First-principles data

When monoclinic Cd2Hg3ZnSe6 in No. 8 (at 4 GPa) is calculated with hybrid DFT (HSE06), the unit cell dimension a is 15.61 Å, the lattice parameter b is 4.199 Å, the lattice parameter c is 10.05 Å, the density is 7.145 g/cm3, the mean NN distance is 2.548 Å and the average distance from the Se site to its 4 nearest neighbors is 2.583 Å.